DFT results

| formula | symmetry | functional | result |
|---|---|---|---|
| tetragonal CuZn2F6 | P4_2/mnm, tetragonal | r2SCAN+U | mean Bader basin volume V_Bader of Cu 8.8 Å3; mean Bader basin volume V_Bader of Zn 8.6 Å3; mean Bader basin volume V_Bader of F 12.7 Å3 |
| monoclinic V3SCl7 | Cm, monoclinic | r2SCAN+U+rVV10 | mean Bader basin volume V_Bader of V 9.4 Å3; mean Bader basin volume V_Bader of S 26.2 Å3; mean Bader basin volume V_Bader of Cl 26.6 Å3 |